{"compound": "Heusler CeAg2In", "method": "r2SCAN", "net magnetic moment [μB per atom]": 0.27}
{"compound": "Ti5TaCo6", "system": "(010) thin film, parent-cubic {110} orientation, thickness of about 12 Å, with replacement of the outermost cobalt by nickel", "method": "PBEsol", "net magnetic moment [μB per atom]": 0.03}
{"compound": "Ni5Al", "system": "(010) film, about 11 Å thick ({110} on the underlying cubic axes), with Cu for the outermost Ni", "method": "PBEsol", "net magnetic moment [μB per atom]": 0.08}
{"compound": "Co6Al5Ge", "space_group": "Cmmm", "system": "(010) surface, 12.0 Å film", "method": "BEEF-vdW", "net magnetic moment [μB per atom]": 0.00}